Calculated properties

Formula	Space group	Case	Method	Remark	Result
α-aluminum(III) oxide	R-3c	Al_{i}, net spin moment: 0 μB for charge +3, 1 μB for charge +2	DD-r2SCAN	one charge is never the lowest (negative U); from an extrapolated curve; such barriers missed their lab check, and real ones can be far lower	classical capture barrier from the configuration-coordinate curves (electron capture at charge +3) 0.12 eV; Marcus capture barrier (electron capture at charge +3) 0.10 eV; Marcus capture barrier (hole capture at charge +2) 1.68 eV
diamond cubic elemental silicon	-	S_{Si}–Se_{Si}, net spin moment: 0 μB for charge +2, 1 μB for charge +1	r2SCAN	such values missed their lab check	emission width at 0 K (electron capture at charge +2) 0.05 eV; emission width at 0 K (hole capture at charge +1) 0.05 eV
AlSb (F-43m) with Cd on 1.56% of the Al sites (2.7×10²⁰ cm⁻³)	-	periodic array of neutral dopants, at the undoped r2SCAN+rVV10 lattice, no spin-orbit coupling	LAK on r2SCAN geometries	not checked against measurements	Fermi level below the valence band edge (undoped host with as many holes in rigid bands) 0.115 eV; density of states at the Fermi level (undoped host with as many holes in rigid bands) 3.6e+21 per eV per cm³
w-aluminium nitride	-	W_{Al}, net spin moment: 3 μB for charge 0, 4 μB for charge -1	HSE06	the spin is unsure; such energies were too low in their lab check	vertical emission energy if radiative (electron capture at charge 0) 0.36 eV; vertical photoionization energy (electron release from charge -1) 1.92 eV; vertical emission energy if radiative (hole capture at charge -1) 3.68 eV; vertical photoionization energy (hole release from charge 0) 5.23 eV
Ti segregated to the Ir(111)/Ru(0001) coherent interface	-	0.77 nm² of interface per solute atom, supercell with 1:1 surface cells, rotation angle 0°, in-plane strains in Ru of 0.5% and 0.5%	r2SCAN	this method missed its lab check; an idealized interface, with no sites tried inside the Ru; the conductor would break within itself first	Rice-Wang change in the work of separation per solute atom (negative if embrittling) (solute on the Ru fracture surface) 2.01 eV; change in the work of separation per area (solute on the Ru fracture surface) 0.42 J/m²
single adatom of Au at a step of type A (square microfacet) on Zr(0001)	-	-	transition-state theory on RPBE with PBEsol's prefactor	the same calculation in r2SCAN+rVV10 missed its lab check on barriers; the program warned about an electronic state; the slab's magnetism may be an artefact	rate per path of hopping along the step's foot (25 °C) 1.1e+06 s⁻¹; rate per path of hopping along the step's foot (100 °C) 1.9e+07 s⁻¹; rate per path of hopping along the step's foot (250 °C) 5e+08 s⁻¹; rate per path of hopping along the step's foot (400 °C) 3.1e+09 s⁻¹
reaction Al(CH3)3* + RuCl2(CO)3* → Al(CH3)3Cl* + RuCl(CO)3* on the Al/Ru-terminated RuAl(110) surface	-	-	harmonic transition-state theory on optB88-vdW//rev-vdW-DF2	the same calculation in rev-vdW-DF2 missed its lab check on barriers; only an estimate, as no saddle converged	log10 of the forward rate constant in s⁻¹ (200 °C, per site at unit coverages) -26.1; log10 of the forward rate constant in s⁻¹ (300 °C, per site at unit coverages) -19.1; log10 of the forward rate constant in s⁻¹ (400 °C, per site at unit coverages) -14.2; log10 of the backward rate constant in s⁻¹ (300 °C, per site at unit coverages) -19.3
B replacing the dangling-bond Si (backed by two Si and one O) near HfSiO4 on Si(001)	-	top interface HfSiO4/Si(001), no. 1, 0.7 Å on the Si side	HSE06	one site in one model; includes a wider rearrangement of the stack; not checked against measurements	passivation reaction energy (negative if exothermic) exchanging atoms with α-rhombohedral B and Si (Fermi level at mid-gap of Si) 1.32 eV
4H-carborundum	-	defect pair of antisite silicon on the carbon sublattice and a vanadium-on-silicon substitution, 4H polytype, charge -1, spin 1, on the quasi-cubic site of C and the quasi-cubic site of Si, about C3v symmetry, nucleus: Si with 3 C at 1.88 to 1.89 Å and 1 Si at 2.17 Å, 3.78 Å from the atom with the most spin, mean of 3 alike	HSE06	the isotropic part lacks core polarization	isotropic ²⁹Si hyperfine coupling a -11.1 MHz; axial ²⁹Si hyperfine coupling b (A∥ = a + 2b) -0.87 MHz
α-quartz SiO2(10-10) with 7.6 vicinal silanols per nm²	-	etch step (*O)3Si(OH) + HF(g) + H2O(g) → (*O)2SiF(OH) + *OH + H2O(g) (HF breaking the Si-O back bond, with H2O as the proton's relay), 1.31 nm² cell	transition-state theory on r2SCAN+rVV10	this method missed its lab check on barriers; a higher saddle may lie on the way	log10 of the rate constant of crossing the barrier in s⁻¹ (from the adsorbed state, 25 °C) -19.8; log10 of the rate constant of crossing the barrier in s⁻¹ (from the adsorbed state, 250 °C) -6.1; log10 of the rate constant of crossing the barrier in s⁻¹ (from the adsorbed state, 600 °C) 1.2
pristine (-111) facet of m-ZrO2	-	N atom (bonded to H and 2 C, and to Zr of the surface) of intact adsorbed HNMe2, areal coverage of 0.75 per square nanometer	r2SCAN+rVV10	-	bond length N-H 1.02 Å; bond length N-C 1.47 Å; bond length N-Zr (to the surface) 2.40 Å; height above the adsorbate-free surface's top heavy atom 1.2 Å
bulk GaN (P63mc) in which titanium occupies 6.25% of the gallium positions (impurity density 2.7×10²¹ cm⁻³)	-	periodic neutral dopants, r2SCAN lattice of the undoped material, dopant site symmetry m, SOC not included	HSE06 on r2SCAN geometries	not checked against measurements; another form is close in energy, and other methods may prefer it	shift of the valence band edge on doping (aligned at the host's cores) -0.114 eV; spectral weight kept by the valence band edge 88 %; share of the valence band edge on Ti 0.9 %; spin splitting of the valence band edge (minority minus majority) 0.007 eV; shift of the conduction band edge on doping (aligned at the host's cores) 0.102 eV; spectral weight kept by the conduction band edge 96 %
Rh(111) surface step CH3CH2I(a) → C2H5(a) + I(a) (1.9 MeCp/nm² preadsorbed)	-	surface cell area 1.57 nm²	optB88-vdW//rev-vdW-DF2	the same calculation in rev-vdW-DF2 missed its lab check on clean surfaces' barriers	activation barrier from the adsorbed reactant 0.35 eV; reverse activation barrier from the separately adsorbed products 1.68 eV
hydroxylated monoclinic HfO2(-111) surface bearing 2.3 terminal OH and 2.3 bridging OH per nm²	-	reaction O-H* + O-SiH2(NEt2)* → (O)2SiH2* + HNEt2 (later ligand exchange; following O-H* + SiH2(NEt2)2 → O-SiH2(NEt2)* + HNEt2; the grafted Si is bonded to one O of the surface), 1.31 nm² supercell	r2SCAN+rVV10	other bonds change too	length of the new Si-O bond in the product 1.67 Å
interstitial Ir atom in borosilicate glass with a B:Si ratio of 4:15	-	defect charge +3, energetically preferred site of each cell, arithmetic mean over cells	r2SCAN	the glass is a bond-switching model	Bader charge of Ir 1.46 e; net spin moment 0.0 μB
β-Ga2O3	C2/m	Ca on Ga's site next to a vacancy of Ga, on the Ga site with 4 O neighbours at a mean 1.84 Å and the Ga site with 6 O neighbours at a mean 2.00 Å, net spin 2 μB at charge +2 and 1 μB at charge +1, in a metastable form at charge +2 and +1	DD-r2SCAN	one charge is never the lowest (negative U); the same atoms are lower as another defect; may be a broken-symmetry spin state	transition level above valence band (+2/+1) 0.82 eV; transition level below conduction band (+2/+1) 4.72 eV
2-atom Mn cluster on the Ir(111) surface	-	most stable structure located, not reacted with the substrate	r2SCAN+rVV10	this method missed its lab check	binding energy per atom against isolated adatoms (positive if bound) -0.03 eV; energy to detach one atom as an isolated adatom -0.06 eV; binding energy per atom against free atoms (positive if bound) 3.92 eV
Si3N4 with an overlayer of SiO2	-	N atom (bonded to 3 Si at 1.66 to 1.93 Å; 3.6 Å from the defect's centre; 4.0 Å into the amorphous Si3N4 from the other interface) at a Si dangling bond (backed by three N) with Sb in place of the Si (charge -2; 6.5 Å into the amorphous Si3N4 from the interface) in a stack	r2SCAN ΔSCF on HSE06 geometries	atoms' shifts narrowly missed their lab check; one small model of the interface; the defect has rebonded away from its first site	core-level N 1s binding-energy shift (relative to the mean line inside the amorphous Si3N4 without the defect) -2.39 eV
the reaction N2H4* → NH2NH* + H* on Mo(321) precovered with 6.3 Br per nm²	-	1.11 nm² cell	RPBE//rev-vdW-DF2	not checked against measurements	reaction energy (each species adsorbed separately) -0.71 eV
amorphous In-Ga-Zn oxide (In:Ga:Zn = 3:2:1)	-	Ga atom (bonded to 5 O at 1.86 to 2.21 Å), defect-free, quenched sample 3	r2SCAN	such values missed their lab check; a learned potential made the glass	quadrupole coupling C_Q of ⁷¹Ga 18.0 MHz; field-gradient asymmetry η 0.69
non-crystalline In–Ga–Zn oxide with [In]:[Ga]:[Zn] = 2:3:1	-	O atom (bonded to 2 In, 1 Ga and 1 Zn; 3.07 Å from the defect) at interstitial H (charge -1; as H on metal; nearest metals In at 1.8 Å, Zn at 1.9 Å, Ga at 2.3 Å, In at 2.6 Å and In at 3.5 Å)	HSE06 on r2SCAN geometries	such values missed their lab check; a learned potential made the glass; usually not the lowest form at this charge; includes a lasting rearrangement of the glass	quadrupole coupling C_Q of ¹⁷O 3.13 MHz
β-Si3N4(0001) with F and NH coverages of 6.0 and 6.0 nm⁻², respectively	-	ligand transfer F* + Hhfac → hfac* + HF, which hands hfac to a top Si atom (originally bonded to 3 N and 1 F), 1.50 nm² surface cell	r2SCAN+rVV10	the product has a lower form	length of the new O-Si bond in the product 1.69 Å
molybdenum mononitride	Pnma	Rh_{Mo}	optB86b-vdW on r2SCAN geometries	not checked against measurements; the perfect host can distort, which makes this less sure	solution energy (against bulk Rh and bulk Mo) 2.39 eV
otherwise adsorbate-free GaN(10-10) surface	-	reaction NH3(g) + C2H5* → NH2* + C2H6(g) (exchange with a surface group; the molecule's H atom bonds to the surface group's C atom, and the rest of the molecule stays on the surface) at a surface Ga atom, N-H at a neighbouring site, 1.32 nm² periodic surface cell	r2SCAN+rVV10	not checked against measurements	adsorption energy before reaction (negative if bound) -1.69 eV; reaction energy (from the separated reactants to the separated products) -0.45 eV; reaction energy (from the separated reactants to the adsorbed products, before desorption) -0.29 eV
wurtzite ZnO (0001) slab model (space group P63mc, 7 cation layers, no substrate)	-	2×2 cell, with 2 × (OH⁻ added on the positive face and H⁺ added on the negative face), doped with 2 N for O and 1 O vacancy per 36 Å² cell, dopants in the outermost cation layer at the polarization's negative face	one-shot HSE06 on r2SCAN+rVV10 orbitals and geometries	not checked against measurements	solution energy (taking up NH3 and giving off H2O) 1.669 eV per N
cobalt disilicide	Fm-3m	isolated 1.24 nm thick (100) slab, 9 atomic planes, Si termination on each side, ordered O adsorption on the top surface at 7.1 atoms nm⁻², [011] transport at 300 K	PBEsol on rescaled r2SCAN geometries	not checked against measurements	ballistic conductance per width 9.61 G₀/nm; ballistic conductance per cross-sectional area 0.600 ×10¹⁵ S/m²; ratio to the bulk's ballistic conductance per area 0.747; ratio to the bulk's conductivity (at the same constant relaxation time) 0.483; share of the ballistic conductance in the majority spin channel 52 %; ratio to the clean film's ballistic conductance (along the same crystal direction) 0.717
an O vacancy with added S near the interface of amorphous HfO2 on amorphous In2O3	-	5.4 Å into the amorphous HfO2 from interface 1	r2SCAN	one site in one model; one charge is only metastable; the same calculation in HSE06 missed its lab check	transition level above valence band of amorphous In2O3 (+2/+1) 1.30 eV
amorphous In-Ga mixed oxide with a molar In-to-Ga ratio of 1:2	-	O atom (bonded to 3 Ga at 1.91 to 2.00 Å), melt-quench model no. 3, without defects	r2SCAN	such values missed their lab check; a learned potential made the glass	quadrupole coupling C_Q of ¹⁷O 5.53 MHz; field-gradient asymmetry η 0.17
the reaction SiH3N(CH3)2* → N(CH3)2* + SiH3* on Si-terminated NbSi2(10-12) precovered with 16.9 Nb per nm²	-	1.53 nm² cell	RPBE//rev-vdW-DF2	the surface itself rearranges; the layer rearranges into a lower form than its reference; an adsorbed state may be short-lived; it may split as it lands; counts from the reactant's rearranged layer; the layer is metastable; only an estimate, as no saddle converged	activation barrier from the adsorbed reactant 0.51 eV
polar orthorhombic (Pca21) ZrO2 with La on 6.25% of the cation sites and compensating vacancies on 1.56% of the O sites	-	(001) film, biaxial strain ε = -2%, one Zr30La2O63 quasirandom cell, lowest-lying unconstrained +P to −P path found, 32 f.u.	LDA	not checked against measurements	switching barrier 27.4 meV per formula unit
amorphous Ga-Zn oxide (Ga:Zn = 2:1)	-	Ga atom (bonded to 4 O at 1.82 to 1.90 Å) (the lower in coupling of 2 such), defect-free, quenched sample 4	HSE06 on r2SCAN geometries	such values missed their lab check; a learned potential made the glass	quadrupole coupling C_Q of ⁷¹Ga -17.6 MHz
amorphous In-Ga mixed oxide with a molar In-to-Ga ratio of 2:1	-	O atom (bonded to 1 In and 2 Ga at 1.85 to 2.15 Å), melt-quench model no. 3, without defects	r2SCAN	such values missed their lab check; a learned potential made the glass	quadrupole coupling C_Q of ¹⁷O 3.06 MHz; field-gradient asymmetry η 0.75